Calculated properties

| formula | symmetry | theory | remark | bulk over shear modulus | longitudinal sound speed [km/s] | transverse sound speed [km/s] | mean sound speed [km/s] | Debye temperature [K] | minimum lattice thermal conductivity [W/(m K)] |
|---|---|---|---|---|---|---|---|---|---|
| AlCo<sub>2</sub>Ge | P4/mmm | r2SCAN | metallic, and in good metals electrons carry most of the heat | 2.01 | 6.43 | 3.52 | 3.92 | 517 | 1.5 |
| Y(SO4)(OH) | P21/c | r2SCAN | - | 1.72 | 5.75 | 3.29 | 3.65 | 488 | 1.4 |
| Ag5CuF8 | I-4 | r2SCAN | - | 4.85 | 3.49 | 1.41 | 1.59 | 201 | 0.63 |
| InRh<sub>4</sub>Y<sub>5</sub> | P4/mmm | r2SCAN | metallic, and in good metals electrons carry most of the heat | 2.92 | 4.31 | 2.09 | 2.35 | 252 | 0.62 |